DFT results

According to rev-vdW-DF2, Nb₄Cl₁₆F₄ in solid form (molecular crystal in the P1̄ structure, primitive cell of 1 formula unit) has a mean distance between bonded niobium and chlorine atoms of 2.293 Å, a mean distance between bonded niobium and fluorine atoms of 2.095 Å, a shortest intermolecular Cl···Cl distance of 3.45 Å, a minimum intermolecular Cl–F distance of 4.10 Å and a minimum intermolecular Nb–Cl distance of 4.37 Å.